Q: What does GFN1-xTB (tight binding) give for Ga2AlAs3 [Imm2] (+1.5% biaxial strain in the (001) plane)?
A: The average volume per atom is 23.5 Å3/atom.